According to r²SCAN+D3(BJ)-ATM, Ag substituting for Au in Zr2AuAl2 in C2/m (1 in 6) has a ΔE_sub of 1.2 eV.
According to r²SCAN+SOC, a Br_{Po} center in Ra2CuPoO6 in Fm-3m (1/4 substitution) (remark: doubtful: it includes the strain energy of another functional's geometry) has a ΔE_sub of 3.4 eV.
According to DFT-PBEsol, a N_{O} center (site 4 of 4) in BaRuO4 in P21/c (1/16 substitution) has a ΔE_sub of 2.7 eV.
At the MS0 level, Br substituting for S in YPd3S4 in Pm-3n (1 in 16) (remark: doubtful: it includes the strain energy of another functional's geometry) shows a ΔE_sub of 1.1 eV.
According to DFT-PBEsol, a K_{Sr} center (site 1 of 2) in Sr2CuO2ClBr in I4mm (1/10 substitution) has a ΔE_sub of 3.3 eV.
At the SCAN+rVV10 level, a Pb_{Sb} center (next to 3 Cd and 1 Sb) in Cd3Tl2Sb3 in P-1 (1/12 substitution) (remark: doubtful: it includes the strain energy of another functional's geometry) shows a ΔE_sub of 0.5 eV.
According to r²SCAN+rVV10, a Hf_{In} center (site 2 of 2) in In2Al2BAs5 in R3m (1/8 substitution) (remark: doubtful) has a ΔE_sub of 0.2 eV.
At the DFT-r2SCAN level, Ga substituting for Si (site 2 of 4) in WSi4C5 in P3m1 (1 in 16) shows a ΔE_sub of 1.9 eV.
At the PET-OMat-S (machine-learned potential) level, a Ca_{Mo} center in 2H-MoTe2 (1/8 substitution) (remark: doubtful: it includes the strain energy of another functional's geometry) shows a ΔE_sub of 0.7 eV.
At the DFT-HSE06 level, a Ti_{Zr} center in ZrTa2Si2 in P4/mbm (1/6 substitution) (remark: doubtful: it includes the strain energy of another functional's geometry) shows a ΔE_sub of 0.0 eV.
At the DFT-r2SCAN level, a Ni_{Pt} center in Zr4PtAg in P4/mmm (1/4 substitution) shows a ΔE_sub of 1.6 eV.
At the DFT-PBEsol level, an Ag_{Ta} center in L12 TaRh3 in Pm-3m (1/8 substitution) shows a ΔE_sub of 3.6 eV.
At the PET-OMat-S (machine-learned potential) level, a Cl_{Te} center in Cu2CdSnSe2Te2 in Fmm2 (1/8 substitution) shows a ΔE_sub of -0.7 eV.
At the PET-OMat-S (machine-learned potential) level, Pt substituting for Cr (site 2 of 3) in Cr2Se3 in P-31c (1 in 16) shows a ΔE_sub of 1.2 eV.
According to r²SCAN-L, a Tl_{In} center in Cu2InAlSe4 in I-42m (1/4 substitution) (remark: doubtful: it includes the strain energy of another functional's geometry) has a ΔE_sub of 1.0 eV.
At the DFT-HSE06 level, a Lu_{Sc} center in Sc2ZnAl3 in R-3m (1/8 substitution) shows a ΔE_sub of 0.1 eV.
At the N12 level, a Pd_{Au} center in Ba2AuSn3 in Fmmm (1/4 substitution) (remark: doubtful: it includes the strain energy of another functional's geometry) shows a ΔE_sub of -0.2 eV.
At the OFR2 level, a Nb_{Ta} center in ZrTaIr2Si2 in P21/m (1/4 substitution) (remark: doubtful: it includes the strain energy of another functional's geometry) shows a ΔE_sub of -0.2 eV.
At the MACE-MPA-0 (machine-learned potential) level, Al substituting for Zn in RhZnSn in F-43m (1 in 8) shows a ΔE_sub of -0.7 eV.
At the DFT-PBEsol level, Se substituting for I (3-fold site) in Rb2NbBr2I4 in C2/m (1 in 16) shows a ΔE_sub of 0.2 eV.
According to DFT-PBEsol, Mg substituting for Si in Hf2Si in I4/mcm (1 in 8) has a ΔE_sub of 3.8 eV.
At the DFT-PBEsol level, a Sc_{In} center in rhombohedral In2O3 (1/16 substitution) shows a ΔE_sub of -4.8 eV.
At the r²SCAN+SOC level, a C_{B} center in BaIr2BP in I4mm (1/5 substitution) shows a ΔE_sub of 1.9 eV.
At the MACE-MPA-0 (machine-learned potential) level, a Bi_{Si} center in Ba3SiO5 in P-43m (1/4 substitution) shows a ΔE_sub of 6.9 eV.
At the SevenNet-l3i5 (machine-learned potential) level, Pd substituting for Hf in cubic Hf3N4 in I-43d (1 in 12) shows a ΔE_sub of 6.6 eV.
According to DFT-r2SCAN, a Hf_{Ca} center (16-fold site) in Ca3Au2Ga7 in C2/m (1/9 substitution) has a ΔE_sub of 0.8 eV.
At the DFT-HSE06 level, a Ru_{Co} center (site 1 of 3) in La2Co5B4 in Fmmm (1/15 substitution) shows a ΔE_sub of -1.5 eV.
At the DFT-PBEsol level, a Ba_{La} center in LaYO3 in P-6m2 (1/6 substitution) shows a ΔE_sub of 4.0 eV.
At the DFT-r2SCAN level, As substituting for Ge (site 5 of 8) in Sn3Si5Ge8 in R3m (1 in 24) shows a ΔE_sub of 0.6 eV.
According to DFT-HSE06, a Si_{As} center (site 1 of 3) in Pb2As3O6Br in P21/m (1/12 substitution) has a ΔE_sub of -1.1 eV.
According to r²SCAN+D3(BJ), a Ge_{Se} center in 2H-NbSe2 (1/16 substitution) has a ΔE_sub of 2.7 eV.
At the BLYP level, Sn substituting for Ti in TiCr2 in Fd-3m (1 in 8) shows a ΔE_sub of 1.2 eV.